With BEEF-vdW, we obtain for In_Cd in CdZn3SeTe3 (No. 160) (on 1 of 4 sublattice sites) a ΔE_sub of 0.86 eV.

With HSE06, we obtain for P_Te in ordered HgS0.5Te0.5 (No. 115) (on 1 of 8 sublattice sites) (remark: doubtful: it includes the strain energy of another functional's geometry) a ΔE_sub of 1.46 eV.

Calculations on Hf_Bi (site 2 of 2) in triclinic BiTaO4 (on 1 of 4 sublattice sites) with PBEsol (remark: doubtful: the cell isn't fully relaxed) yield a ΔE_sub of -4.05 eV.

With PBEsol, we obtain for Zr_Ta (site 1 of 3) in Ta3Nb2C2N3 (No. 156) (on 1 of 12 sublattice sites) a ΔE_sub of 0.35 eV.